formula & symmetry & system & method & remark & result \\
\hline
TaLiO$_2$ & P6$_3$/mmc, No. 194 & - & r²SCAN & - & volume per atom 9 Å³ per atom \\
LiSbSe$_2$ & R$\bar{3}$m, No. 166 & - & GAM & - & volume per atom 25 Å³ per atom \\
Mo6BGe2 & P-31m & - & LDA & doubtful: the cell and its end members may not have kept one structure & mixing enthalpy with respect to P$\bar{3}$1m Mo$_2$Ge and P$\bar{3}$1m Mo$_2$B -30.26 meV per atom \\
GaIn$_2$AsSb$_2$ & P3m1, No. 156 & -0.75% biaxial strain in the (0001) plane & SevenNet-0+D3(BJ) (machine-learned potential) & - & lowest zone-center optical phonon frequency (negative if imaginary) 20.16 cm^-1 \\